DFT results

Formula, Symmetry, Case, Functional, Remark, Result
"one Al atom on free-standing pristine graphene, at 6% biaxial tension", -, -, HSE06+rVV10 on r²SCAN+rVV10 geometries, the same calculation in r2SCAN+rVV10 missed its lab check, "binding strength at the deepest site, measured from the isolated atom (positive if bound) 1.61 eV; transition-state energy for penetration relative to the free atom 4.02 eV"
Ca adatom on free-standing graphene with a divacancy having 4 edge C atoms substituted by N, -, -, r²SCAN+rVV10, this method missed its lab check, "binding strength at the deepest site, measured from the isolated atom (positive if bound) 6.60 eV; transition-state energy for penetration relative to the free atom -4.46 eV; most favourable site energy per Ca atom relative to bulk Ca -4.37 eV; energy of the penetration transition state referenced to bulk Ca -2.22 eV; ΔE_min (ref. adatom on pristine sheet) -5.41 eV; energy of the penetration transition state referenced to the adatom on the pristine sheet -3.26 eV"
Al (aluminium), No. 225, "Ru on one Al site paired with F displaced from the center of a second, vacant Al site, separated by 4.35 Å, their lattice sites by 2.82 Å, no host atom adjacent to both, 3 Al around F, 108-site supercell", RPBE on rescaled r²SCAN geometries, "the same calculation in r2SCAN missed its lab check on indium's pairs in Cu and Ag; takes r2SCAN's k-mesh correction, which is too large for this functional; may include binding to the vacancy beside F; may not be converged with the k-mesh", binding energy (positive for attraction) 0.071 eV
one K atom on free-standing monolayer 1H-MoSe2 with one Se vacancy in the upper face, -, -, RPBE on r²SCAN+rVV10 geometries, the same calculation in r2SCAN+rVV10 missed its lab check, "binding strength at the deepest site, measured from the isolated atom (positive if bound) 1.98 eV; transition-state energy for penetration relative to the free atom 5.86 eV; ΔE_min (ref. adatom on pristine sheet) -1.12 eV; energy of the penetration transition state referenced to the adatom on the pristine sheet 6.72 eV"
single K atom on freestanding 1H-WSe2 monolayer with two adjacent Se vacancies in the top Se layer, -, -, r²SCAN+rVV10, this method missed its lab check, "binding strength at the deepest site, measured from the isolated atom (positive if bound) 2.51 eV; transition-state energy for penetration relative to the free atom 5.55 eV; most favourable site energy per K atom relative to bulk K -1.59 eV; energy of the penetration transition state referenced to bulk K 6.47 eV; ΔE_min (ref. adatom on pristine sheet) -1.30 eV; energy of the penetration transition state referenced to the adatom on the pristine sheet 6.77 eV"
Cu (copper), No. 225, "interstitial H paired with Ru substituting for Cu, supercell of 108 sites, pair distance 1.69 Å, 3 shared host neighbours, H with 3 neighbouring Cu", PBEsol on rescaled r²SCAN geometries, not checked against measurements, binding energy (positive for attraction) 0.027 eV
one Mo atom on free-standing monolayer 1H-MoS2 with Re in place of one Mo, -, -, r²SCAN+rVV10, this method missed its lab check; a lower state that displaces an atom of the sheet isn't counted, "binding strength at the deepest site, measured from the isolated atom (positive if bound) 2.75 eV; most favourable site energy per Mo atom relative to bulk Mo 3.24 eV; ΔE_min (ref. adatom on pristine sheet) -1.57 eV"
one aluminum atom on an unsupported 1H-phase NbS2 monolayer with one sulfur vacancy on the upper side, -, -, RPBE on rev-vdW-DF2 geometries, the same calculation in r2SCAN+rVV10 missed its lab check, "binding strength at the deepest site, measured from the isolated atom (positive if bound) 3.10 eV; transition-state energy for penetration relative to the free atom -1.05 eV; ΔE_min (ref. adatom on pristine sheet) 0.19 eV; energy of the penetration transition state referenced to the adatom on the pristine sheet 2.24 eV"